DFT results

According to r²SCAN+rVV10//rev-vdW-DF2, (CH₃)₂NNH₂ on Ir(111) precovered with C5HF6O2 (hfac) at 1.9 per nm² (1.61 nm² cell, hfac: hexafluoroacetylacetonate) (remark: the same calculation in rev-vdW-DF2 missed its lab check on clean surfaces; the clean surface's cell may differ in width) has a change in E_ads with respect to the pristine surface (positive = less strongly bound) of -0.45 eV.